First-principles data

With r2SCAN meta-GGA, we obtain for a (100)-oriented surface of perovskite NaCoF3 (film thickness 8.4 Å) (remark: not the ground state) a surface energy per unit area of 0.65 J m-2.
With r2SCAN meta-GGA, we obtain for the (100) surface of Ti2VO6 in Pnnm (4.7 Å film) a surface energy per unit area of 0.99 J m-2.